- HfCu2P2 (P-3m1, trigonal), (10-11) slab, film thickness 8.6 Å: DFT-HSE06 (remark: doubtful: it includes the strain energy of another functional's geometry) surface energy γ 1.81 J/m2